## RbKNa$_{2}$SeS (space group Imm2, orthorhombic)
DFT-HSE06 results
E$_{form}$: -1.18 eV per atom

## Sc$_{4}$NbV$_{3}$Si$_{4}$ (space group I-42m, tetragonal)
SevenNet-l3i5 (machine-learned potential) results
E$_{form}$: -0.66 eV per atom

## Al$_{3}$GaN$_{2}$P$_{2}$ (space group Cmm2, orthorhombic)
vdW-DF-cx results
remark: doubtful: it includes the strain energy of another functional's geometry
E$_{form}$: -0.73 eV per atom

## GaAl$_{3}$P$_{3}$Sb (space group Amm2, orthorhombic)
DFT-r2SCAN results
E$_{form}$: -0.53 eV per atom

## Ba3SnN (space group Pm-3m)
DFT-HSE06 results
remark: doubtful: it includes the strain energy of another functional's geometry
E$_{form}$: -0.51 eV per atom

## Ir$_{2}$PdGa$_{3}$ (space group P4/mmm, tetragonal)
r2SCAN+SOC results
E$_{form}$: -0.47 eV per atom

## NiRh4Al5 (space group P4/m)
DFT-PBEsol results
E$_{form}$: -0.99 eV per atom

## Mg2Cd3S3Te2 (space group R3m)
PET-OMat-S (machine-learned potential) results
E$_{form}$: -0.76 eV per atom